DFT results

| Formula | Symmetry | Functional | Remark | net magnetization [μ_B/atom] |
|---|---|---|---|---|
| Cu3As2 | P2/m, No. 10 | r2SCAN+rVV10 | - | 0.0 |
| FeBi2O5 | Pnnm, No. 58 | r2SCAN+U+rVV10 | - | 0.0 |
| Cu3Ge | P63/mmc, No. 194 | DFT (r2SCAN) | - | 0.0 |
| Mn3Na2SiO6 | P31m, No. 157 | r2SCAN+U | - | 0.0 |
| W4HfN5 | R-3m, No. 166 | DFT (r2SCAN) | - | 0.0 |
| Ca3Ti3Cu4 | P4/mmm | DFT (r2SCAN) | - | 0.0 |
| BBi | C2/m, No. 12 | r2SCAN+rVV10 | the magnetic order is undecided | 0.0 |
| NaSr2CdSnBi | P3m1 | r2SCAN+rVV10 | - | 0.0 |